{"compound": "tetragonal BeZnS2", "space_group": "P-4m2, No. 115", "method": "HSE06 hybrid DFT", "remark": "doubtful: it includes the strain energy of another functional's geometry", "energy of mixing ΔE_mix (reference states: BeS and ZnS, both in space group F-43m) [meV atom⁻¹]": 39.67}